Computed values

formula, symmetry, functional, remark, formation energy from the elements [eV per atom]
Mo2PdTe3Se3, R3, r2SCAN+rVV10, -, -0.24
Ba3SrZnAu, Pmm2, r2SCAN+D4+SOC, -, -0.25
Al10MoW, #149, PBEsol, -, -0.20
NiPdSi2, #26, rev-vdW-DF2, -, -0.50
Sc2Si, #63, SevenNet-l3i5 (machine-learned potential), -, -0.62
Rh4As4Se3S, #8, r2SCAN, -, -0.66
Zn2HgBeMg2Te4S2, #1, LDA, doubtful: it includes the strain energy of another functional's geometry, -0.64
BiYLi2Te4, #10, AM05, -, -0.89
NbAlO4, #119, SCAN+rVV10, -, -3.13
Sc4Ca3O9, #146, PBEsol, -, -3.36
TaHf2YO8, #119, r2SCAN+D3(BJ), -, -3.29
Au4Te2SeS, Cm, HSE06, doubtful: it relaxed to a cell whose proportions differ from the given one's by over 8%, 0.07
SrLuAuSTe2, Cmcm, PET-OMAD-S+D3(BJ) (machine-learned potential), -, -1.25
Mg3Hf5ZrIn3, P-1, vdW-DF3-opt1, doubtful: it includes the strain energy of another functional's geometry, -0.10
In4PSb3, #160, LDA, -, -0.10
Zn2As2O7, #15, r2SCAN, -, -1.48